Computed values

The etch step (*Si)2(*SiH)SiI + I(g) → (*Si)2SiI2 + *SiH• (I• breaking the Si-Si dimer bond) on Si(100) 2×1 with both atoms of every dimer bearing one H (1.18 nm² supercell) was studied in r2SCAN+rVV10 (remark: without the halogen atom's spin-orbit coupling), where its ZPVE correction to the adsorption energy before reaction equals 0.01 eV.
The ligand transfer F* + TiCl4 → Cl* + TiFCl3, which hands Cl to the added Zr atom (originally bonded to 6 F; already with 1 Cl in place of as many F) on β-ZrF4(100) with one added ZrF4 unit (1.54 nm² supercell) was studied in r2SCAN+rVV10, where its ZPVE correction to the adsorption energy before reaction equals 0.04 eV and its zero-point correction to ΔEr, non-interacting reactants to non-interacting products equals 0.00 eV.
The etch step (*N)2(*NH)SiBr + HCl(g) → (*N)2SiBrCl···*NH2 (HCl adding across the Si-N back bond (to *NH)) on β-Si3N4(0001) with a mixed termination of 6.0 NH2 nm⁻² and 6.0 NH nm⁻² (cell area 1.50 nm²) was studied in r2SCAN+rVV10 (remark: a lower adsorbed state, with the proton already passed, may exist), where its change in zero-point energy upon adsorption, before reaction equals 0.04 eV.
The reaction O-H* + Ni(iPr-amd)2 → O-Ni(iPr-amd)* + HiPr-amd (first ligand exchange; iPr-amd = N,N'-diisopropylacetamidinato) on α-phase Al2O3(0001) surface after hydroxylation, with an areal density of bridging OH of 15.3 nm⁻² (1.37 nm² supercell) was studied in r2SCAN+rVV10, where its change in zero-point energy on adsorption, before reaction equals 0.02 eV and its change in the reaction energy on including ZPE, for separated reactants going to separated products equals 0.02 eV.
The ligand transfer F* + TiBr4 → Br* + TiFBr3, which hands Br to a top Li atom (originally bonded to 5 F) on LiF(100) (1.18 nm² cell) was studied in r2SCAN+rVV10, where its ZPVE correction to the adsorption energy before reaction equals 0 eV and its zero-point correction to ΔEr, non-interacting reactants to non-interacting products equals 0.00 eV.
The etch step COF2(g) → CO (on 1 C) + 2 F (each on 1 Si) (COF2 breaking its C-F bond) on bare 4H-SiC(11-20) (1.07 nm² cell) was studied in r2SCAN+rVV10, where its ZPVE correction to the adsorption energy before reaction equals 0.01 eV and its zero-point contribution to the reaction energy, referenced to the separated reactants and taken to the product equals 0.00 eV.
Within r2SCAN+rVV10, the reaction SiCl4 → SiCl3* + Cl* (dissociative adsorption) on bare HfO2(-111) in the monoclinic phase (1.31 nm² supercell) is found to have a change in zero-point energy on adsorption, before reaction of 0.03 eV and a ΔE_ZPE of the product state, referenced to the separated reactants of 0.03 eV.
Within r2SCAN+rVV10, the ligand transfer F* + In(CH3)3 → CH3* + InF(CH3)2, which hands CH3 to a top Sc atom (originally bonded to 5 F) on ScF3(100) slab at its fivefold-coordinated site (1.62 nm² supercell) is found to have a ZPVE correction to the adsorption energy before reaction of 0.03 eV.